At the PBEsol level, the Si solute atom at the (111) surface of copper (Fm3̄m) (Si_ad attached to the A step, unreconstructed (557) vicinal with 12.4 Å wide terraces, step coverage 1 Si per 7.6 Å) (remark: converged only to about 0.04 eV) shows a work function change relative to the clean surface of 0.14 eV.
At the HSE06 (partly with r2SCAN force constants) + T-matrix and Boltzmann transport level, a tantalum substitutional on indium in cubic indium oxide (In site with C2 symmetry, charge state +2, free-carrier scattering neglected, defect concentration 1 × 10²⁰ cm⁻³) (remark: the same calculation in r2SCAN missed its lab check on dopants that give free carriers) shows a lattice thermal conductivity at 300 K with defect scattering from the mass difference only of 12.2 W/mK.
At the r2SCAN+rVV10 level, Si₀.₅Ge₀.₅(100)-(2×1) with one H per dimer atom, after substituting Cl for 6.5 H per nm² (1.23 nm² slab cell) (remark: one random arrangement of the alloy; this method missed its lab check on level shifts) shows an energy of the highest occupied electronic state in the slab's upper half, with the vacuum level at zero of -6.29 eV and a LUMO level of the upper half of the slab relative to vacuum of -5.00 eV.
According to DD-PBE0 on HSE06 geometries, a germanium substitutional on nitrogen in beta-silicon nitride (P6₃/m) (charge 0, spin 1/2, on the N site with 3 Si at a mean 1.73 Å, about C3h symmetry, nucleus: Si with 4 N at 1.71 to 1.74 Å, 4.4 Å from the atom with the most spin, mean of 6 alike) (remark: this charge is never the stable one; the isotropic part lacks core polarization) has an A_iso(²⁹Si) of -4.13 MHz and a ²⁹Si dipolar hyperfine coupling T (A∥ = a_iso + 2T) of -0.48 MHz.
According to LAK on r2SCAN geometries, heavily doped InGaZnO₄ (R3m) in which 1.4×10²¹ cerium atoms per cm³ replace 11.1% of the gallium atoms (gallium and zinc occupying different crystal layers, neutral dopant superlattice, r2SCAN cell parameters of the undoped host, SOC excluded) (remark: not checked against measurements; dopant states pin the Fermi level, so the carrier count is an estimate) has an E_F − E_C of 0.545 eV.
According to ωB97X-D3(BJ), gaseous Rh(OMe)⁺ (doublet, rearranged, cation of: methoxorhodium) has a net atomic charge of rhodium in the Hirshfeld scheme of 0.69 e and a Hirshfeld spin population on the Rh atom of 1.00.
According to ωB97M-V//ωB97X-D3(BJ), gaseous TeHEt (name: ethylhydridotellurium) has a Te 5p component of the MO emptied upon vertical ionization of 97 % and a r_rms of the orbital vacated on vertical ionisation of 1.6 Å.
According to scalar-relativistic ωB97M-V, a pair of neutral Mn and Rb atoms in vacuum (most stable electronic state found, E = 0 for the dissociated atoms) (remark: not checked against measurements) has an interatomic potential energy U(r) at r = 0.25 Å of 9586.8 eV, an interatomic potential energy U(r) at r = 0.3 Å of 6336.2 eV, an interatomic potential energy U(r) at r = 0.35 Å of 4269.4 eV, an interatomic potential energy U(r) at r = 0.4 Å of 2922.7 eV, an interatomic potential energy U(r) at r = 0.45 Å of 2079.9 eV and an interatomic potential energy U(r) at r = 0.5 Å of 1529.7 eV.
At the transition-state theory with Eckart tunneling on PBE0-D3(BJ)//ωB97X-D3(BJ) level, the gas-phase formation of NbHI₄ and SiH₃SiH₂I from NbI₅ and Si₂H₆ via ligand exchange (remark: not checked against measurements) shows a decadic logarithm of the reaction rate constant in cm³ per molecule per second at 100 °C in the high-pressure limit of -21.0, a decadic logarithm of the reaction rate constant in cm³ per molecule per second at 200 °C in the high-pressure limit of -19.7, a decadic logarithm of the reaction rate constant in cm³ per molecule per second at 300 °C in the high-pressure limit of -18.9 and a decadic logarithm of the reaction rate constant in cm³ per molecule per second at 400 °C in the high-pressure limit of -18.3.
According to harmonic transition-state theory on rev-vdW-DF2, the reaction cyclo[C(CH2CH3)CH2CH2CH2CH]* → cyclo[C(CH2CH3)CH2CH2CHCH]* + H* on Mo(110) (remark: this method missed its lab check on barriers) has a base-10 logarithm of the forward reaction rate constant in s⁻¹ at 200 °C of 10.6, a base-10 logarithm of the forward reaction rate constant in s⁻¹ at 300 °C of 11.1, a base-10 logarithm of the forward reaction rate constant in s⁻¹ at 400 °C of 11.4, a log10 of the reverse rate coefficient in s⁻¹ per surface site at 300 °C, for unit coverages of the reacting species of 5.1 and a log10 of the reaction probability per gas-surface collision at 300 °C of 0.0.
At the PBEsol ΔSCF on HSE06 geometries level, a Si atom (bonded to 3 O at 1.64 to 1.73 Å and 1 Hf at 2.83 Å; 1.3 Å from the defect's centre; 0.4 Å into the amorphous SiO2 from the interface) at an O vacancy (charge -1; spin moment 1 μB; 0.3 Å into the orthorhombic Hf0.5Zr0.5O2 from the interface) in a stack of o-Hf₀.₅Zr₀.₅O₂(100) on a-SiO₂ (remark: atoms' shifts narrowly missed their lab check; one small model of the interface; the alloy is an ordered stand-in; the frozen core made Si's shifts 12% too large in test molecules) shows a Si 2p initial-state shift referenced to the same atom without the defect of -0.96 eV and a core-hole screening contribution to the Si 2p shift with respect to the same atom in the absence of the defect of -0.66 eV.
At the B3LYP-D4/C-PCM with 12 explicit outer waters level, [Sb(OH)(H₂O)₄]2+ (solvent: water) (square pyramidal, singlet) shows a d_avg(Sb–OH) of 1.995 Å, a mean Sb–O(water) bond distance of 2.351 Å, an average number of hydrogen bonds donated to outer-sphere water molecules of 9 and a mean number of hydrogen bonds donated to the solute by outer-shell water molecules of 4.
According to PBE0-D3(BJ)/SMD//B3LYP-D4, the aqueous cleavage of the Sn-O bond of Sn(CH3)(OH)2-OSn(OH)2CH3 (a cluster model of a tin-oxo resist) by F⁻ (3 extra explicit H2O, [etchant] = 1 M, incoming ligand coordinates to the metal first) (remark: this method missed its lab check; includes the metal's uptake of water; the metal may hold too few waters; forms with a further bridge, which can be much lower, were left out) has a ΔG(separated reactants → reactant complex) at 25 °C of 12.1 kJ mol⁻¹, a ΔG(INT) relative to isolated reactants (bond unbroken, new metal-bound group other than H₂O, T = 25 °C) of -20.7 kJ mol⁻¹, a G(TS2) − G(separated reactants) for the Sn–O bond-breaking step at 25 °C of 11.0 kJ mol⁻¹ and a Gibbs free energy change from the separated reactants to the product complex at 25 °C of 1.0 kJ mol⁻¹.
At the r²SCAN level, Mg on Nb's site at the coherent twin boundary on (112) in Nb (Im-3m) (after sliding sideways from the ideal structure) shows a QTAIM charge of Mg in the site adjacent to the fault plane of 1.50 e, a distance between magnesium and its closest atom, for Mg on the site nearest the fault plane of 2.883 Å, a Bader charge on Mg in the bulk-like region far from the fault of 1.50 e, a Mg nearest-neighbour distance far from the fault plane of 2.924 Å and a ΔV_rel at a site remote from the fault plane of 1.5 Å³.
At the r²SCAN level, silica (P3₁21) (α-quartz structure, (011̄1)[21̄1̄0] shear, all other stress components relaxed) (remark: the indices depend on the axes' setting, which may be turned 180° about c from the usual one) shows a shortest interatomic distance d(Si–O) at the highest stress for pairs that were neighbours before straining of 1.59 Å and a d_max(Si–O) at peak stress over pairs that are neighbors at zero strain of 1.67 Å.
According to r2SCAN+rVV10, AlEt3 adsorbed on bare CoSi2(111), ending in a Si-Co-Si trilayer (coverage 0.91 per nm², intact) (remark: at best metastable, as a reacted form is lower in r2SCAN+rVV10) has an adsorbate net charge from Bader analysis of 0.37 e and an adsorbate-induced work function change of -0.64 eV.
According to a collision-limit estimate on ωB97M-V//PBE0-D3(BJ) with Lindemann falloff, the gas-phase reaction H2O → OH + H (remark: not checked against measurements) has a log k upper limit (base 10, k in s⁻¹) at 300 °C and 100 Pa N₂ of -36.0.
At the PBEsol level, B2 YMg (Pm3̄m) (at the r2SCAN equilibrium geometry) shows an average carrier speed at the Fermi level of 3.42 ×10⁵ m/s.
According to scalar-relativistic ωB97M-V, a pair of neutral Hf and Ir atoms in vacuum (most stable electronic state found, E = 0 for the dissociated atoms) (remark: not checked against measurements) has an interatomic potential energy U(r) at r = 1 Å of 271.7 eV.
At the HSE06 on r2SCAN geometries level, an In atom (neighbours O at 2.05, 2.08, 2.11, 2.24 and 2.26 Å; nearest metal In at 2.99 Å; 4.43 Å from the defect) at an O vacancy holding one H (charge 0; as H on metal; the missing O was bonded to 2 In and 2 Zn; nearest metals In at 1.8 Å, In at 2.2 Å, Zn at 2.3 Å, Zn at 2.5 Å and Ga at 4.0 Å) in amorphous InGaZnO4 of low density (5.24 g/cm³) (remark: a learned potential made the glass; this form is never the stable one in HSE06) shows a s-projected atomic spin population (PAW sphere) of 0.002 electrons, a p-projected spin density integrated over the atomic PAW sphere of 0.002 electrons and an atomic d spin population ρ_d within the PAW radius of 0.001 electrons.
At the r2SCAN-D4//ωB97X-D3(BJ) level, Br⁻ production by DEA to gas-phase PtBr₂ with PtBr as the neutral fragment (remark: not checked against measurements) shows a thermochemical reaction threshold ΔE(0 K) of 0.36 eV.
At the RPBE//r2SCAN+rVV10 level, the ligand transfer F* + SiCl3(CH3) → Cl* + SiFCl2(CH3), which hands Cl to a top Al atom (originally bonded to 6 F) on 6-fold site of α-AlF₃(011̄2) (1.92 nm² slab cell) (remark: not checked against measurements) shows an energy of adsorption before the reaction step (negative if bound) of 0.24 eV, a net reaction energy including product desorption, relative to the separated reactants of -0.03 eV, an energy of the adsorbed product state with respect to the separated reactants of -0.16 eV and a desorption energy (E_des) of the gas-phase product of 0.13 eV.
At the a collision-limit estimate on PBE0-D3(BJ) level, the gas-phase reaction Si(NMe2)3(NiPr2) → Si(NMe2)3 + NiPr2 (remark: not checked against measurements) shows a maximum possible log10 k∞ at 200 °C, k∞ in s⁻¹ of -18.3, a maximum possible log10 k∞ at 300 °C, k∞ in s⁻¹ of -11.3 and a maximum possible log10 k∞ at 400 °C, k∞ in s⁻¹ of -6.4.
At the transition-state theory with Eckart tunneling on ωB97M-V//ωB97X-D3(BJ) level, the gas-phase addition pathway from WO₂Cl₂ + SiH₄ to WH(O)(SiH₃O)Cl₂ (remark: not checked against measurements; may be far slower at low pressure) shows a decadic logarithm of the reaction rate constant in cm³ per molecule per second at 100 °C in the high-pressure limit of -23.0, a decadic logarithm of the reaction rate constant in cm³ per molecule per second at 200 °C in the high-pressure limit of -20.9, a decadic logarithm of the reaction rate constant in cm³ per molecule per second at 300 °C in the high-pressure limit of -19.6 and a decadic logarithm of the reaction rate constant in cm³ per molecule per second at 400 °C in the high-pressure limit of -18.6.
According to ωB97M-V//ωB97X-D3(BJ), the intermediate complex on the reactant side of the transition state for the gas-phase insertion SiH(CH₃)₃ + SiH₂ → CH₃SiH₂SiH(CH₃)CH₃ (spin-zero state) (remark: not checked against measurements) has a H_rel (298 K, separated reactants as zero) of -65.2 kJ mol⁻¹.
At the r2SCAN+rVV10 level, polar orthorhombic (Pca21) ZrO2 with Ge on 6.25% of the cation sites ((001) film at +1% biaxial strain, one quasi-random Zr30Ge2O64 cell, single domain, axis 1 the long one and 3 along the polarization as counted from fluorite) (remark: not checked against measurements) shows an elastic constant C44 of 77 GPa, an elastic constant C55 of 49 GPa and an elastic constant C66 of 87 GPa.
According to r2SCAN-D4//ωB97X-D3(BJ), the gas-phase ion-pair formation e⁻ + FeCpMe(CO) → FeMe(CO)⁺ + Cp⁻ + e⁻ (remark: not checked against measurements) has a thermochemical reaction threshold ΔE(0 K) of 9.24 eV.
At the r2SCAN + Boltzmann transport level, silicon-terminated MnP-type IrSi(101) with an atomically flat, uncontaminated surface (cut with its top layer 0.52 Å above the next (Si) layer, termination variant 1, primitive surface cell) (remark: this method missed its lab check on pure metals) shows a 1 − p, with p the Fuchs specularity parameter (0 for specular reflection) of 0.731, a ⟨Δρ·d⟩ per surface, average over current directions, thick film of 24.33 μΩ cm nm, a resistivity size-effect coefficient per surface, Δρ × t, thick-film limit, transport along [010] of 0.36 μΩ cm nm, a resistivity size-effect coefficient per surface, Δρ × t, thick-film limit, transport along [101̄] of 48.43 μΩ cm nm, a drift-momentum loss fraction 1 − p on electron scattering, as calculated before relaxation (specular = 0) of 0.671 and a (ρ − ρ_bulk)·d per surface of a thick film in the fully diffuse limit of 33.29 μΩ cm nm.
According to rev-vdW-DF2, a 5-atom Ir cluster on bare MgO(100) (lowest form found, unreacted with the surface) (remark: the same calculation in r2SCAN+rVV10 missed its lab check; a larger cell may hold a lower, longer shape) has an island binding energy per atom with respect to well-separated adatoms (> 0 if bound) of 2.59 eV, a ΔE for detaching one adatom to infinite separation on the surface of 3.26 eV, an energy per atom relative to the bulk metal of 2.93 eV, an E_b/n relative to isolated gas-phase atoms (positive = bound) of 4.78 eV and a splitting energy into 3-atom + 2-atom adsorbed clusters of 4.41 eV.
According to ωB97M-V//ωB97X-D3(BJ), the gas-phase dissociation i-C3F7OCH3⁺ → CH3OCFCF3⁺ + CF3 (parent molecule: heptafluoroisopropyl methyl ether) (remark: not checked against measurements) has a dissociation energy at 0 K of 0.37 eV.
At the rev-vdW-DF2 level, the band of the O-H stretch of hydrogen-bonded OH bonded to two Hf (one mode per cell) at the reacting site after the step OH* + EtSH → SEt* + H2O on HfO₂(1̄11) (monoclinic, hydroxylated, terminal OH 2.3/nm², bridging OH 2.3/nm²) (1.3 nm² per periodic cell) (remark: the product may have lower forms) shows a mean length of the bonds involved in the stretch of 1.005 Å.
At the LDA level, cerium-doped wurtzite Zn₀.₆₇Mg₀.₃₃O (4.17% of the cation sites) with 4.17% compensating cation vacancies (fully relaxed Zn₂₈Mg₁₆Ce₂O₄₈ supercell, one special quasi-random structure) (remark: not checked against measurements) shows a v_L along c at constant D of 5.45 km s⁻¹.